Simulation summary

We ran PET-OMat-S (machine-learned potential) on Sc₂TaNbN₄ (P-6m2) and found that its VRH shear modulus G is 192.4 GPa, its isotropic Young's modulus in the Voigt–Reuss–Hill (VRH) scheme is 461.0 GPa, its C11 is 527.9 GPa, its C12 is 141.1 GPa, its C13 is 116.3 GPa and its C33 is 490.4 GPa. We ran PBE on the point defect Al(Ge) in Pt₂GeSi (Pmn2₁) (on 1 of 8 sublattice sites) (remark: doubtful: it includes the strain energy of another functional's geometry) and found that its substitution energy E_sub is -1.29 eV. When a GeSc₂Se₂Te₂(100) slab (Imm2) (film thickness 8.5 Å) is calculated with PW91, the CBM depth below vacuum is 4.13 eV. We ran LAK on the point defect Sb(P) (site 2 of 2) in Ti₂P (P31m) (on 1 of 9 sublattice sites) (remark: doubtful: the average over energy may be far from the value at the Fermi level itself, and can even change the other way) and found that its DOS within ~0.4 eV of EF is 0.682 states/eV per atom. We ran LDA on a Pb₂SSe(110) slab (P4/mmm) (film thickness 12.0 Å) (remark: doubtful: it includes the strain energy of another functional's geometry) and found that its surface formation energy is 0.36 J/m². We ran PBEsol on YRe₂SiC (Cmcm) and found that its mean atomic volume is 15.3 Å³/atom. When HfTaN₂ (P-6) is calculated with PBE, the mean atomic volume is 12.1 Å³/atom. When the point defect Fᵢ[0] in Sc₂InN₃ (P-3m1) (24-atom supercell, referenced to the pure elements) is calculated with PW91 (remark: doubtful: it includes the strain energy of another functional's geometry), the ΔEf is 1.65 eV. We ran PBEsol on the (10-10) surface of BiPd (P63/mmc) (14.7 Å film) and found that its surface formation energy is 0.81 J/m². When the point defect Hf(Ti) (site 2 of 3) in Ti₃Ta₃Al₂C₄ (P3m1) (Hf doping level: 16.7%) is calculated with MS2, the DOS within ~0.4 eV of EF is 0.303 states/eV per atom. We ran r²SCAN on the point defect Oᵢ[0] in Ti₃WSi₈ (C2) (36-atom supercell, referenced to the pure elements) and found that its ΔEf is -0.64 eV. When the (10-10) surface of AgAl (P-3m1) (7.7 Å film) is calculated with PBE, the nearest-neighbor distance averaged over all atoms is 2.700 Å, the slab thickness d between the centres of the outermost atoms is 6.207 Å and the smallest interatomic separation is 2.688 Å.